Calculated properties

BEEF-vdW on rev-vdW-DF2 geometries predicts that an ordered monolayer of the phosphonic acid C10H6F17O3P (R-PO(OH)2 → RPO3* + H2, R = 1H,1H,2H,2H-perfluorodecyl) on clean Cu(111) (remark: this kind of calculation missed its lab check) has a packing density with the lowest energy per molecule among 2.6, 3.04 and 3.64 of 3.64 molecules/nm².